## Ir2MnAl (P4/mmm)
r2SCAN meta-GGA results
max. atomic moment: 3.84 μ_B
saturation magnetic polarisation Js: 0.00 T
abs(P(EF)): 0.0 %
ferromagnetic stabilization energy relative to the lowest competing magnetic order: -63 meV per magnetic atom